Calculated properties

r2SCAN predicts that cubic LiMg2Pt (Fm-3m) has a magnetization M of 0.00 Bohr magnetons per atom.
r2SCAN+rVV10 predicts that orthorhombic BiSeCl (bismuth selenochloride) (Pnma) has a cell volume per atom of 27.3 Å3/atom.